DFT results

When interstitial C in monoclinic HfO2 (P21/c) (in its lowest form at each charge) is calculated with HSE06 hybrid DFT (remark: the supercell may bias an open shell's anisotropy; not checked against measurements), the transition level above the valence band top at a hydrostatic volume change of -1.5% (+2/+1) is 3.538 eV, the transition level above the valence band top at a hydrostatic volume change of +1.5% (+2/+1) is 3.618 eV, the transition level above the valence band top at -2% biaxial strain in the (001) plane (+2/+1) is 3.602 eV, the transition level above the valence band top at +2% biaxial strain in the (001) plane (+2/+1) is 3.611 eV, the transition level above the valence band top at -1% strain under uniaxial stress along [100] (+2/+1) is 3.581 eV and the transition level above the valence band top at +1% strain under uniaxial stress along [100] (+2/+1) is 3.558 eV.